Computed values

Formula & Space group & System & Theory & Conduction-band effective mass [m_0] & expt. \\
\hline
Sc₃InAl₂N₆ & Cm & (001) in-plane biaxial strain of -1.5% & DFT-LDA & 0.47 & - \\
Cu₂O & Pn-3m & (110) in-plane biaxial strain of +2.4% & PBEsol+D3(BJ) & 1.11 & unstrained Cu2O (Pn-3m): electron mass 0.99 m_e \\
orthorhombic MgSiN2 & Pna21 & -0.8% biaxial strain in the (001) plane & mBJ & 0.38 & - \\
wurtzite MgO & P63mc & - & GGA-PBEsol & 0.34 & - \\
ordered CdS₀.₅Se₀.₅ & R3m & - & GGA-PBE & 0.08 & - \\
ordered Ga₀.₇₅Al₀.₂₅P & Amm2 & under an applied pressure of 3 GPa & PBE+D3 & 0.35 & - \\
Bi2PbZrO6 & Pmm2 & - & GGA-PBE & 0.66 & - \\
ordered W₀.₅Mo₀.₅Se₂ & - & nanosheet & GLLB-SC & 0.40 & - \\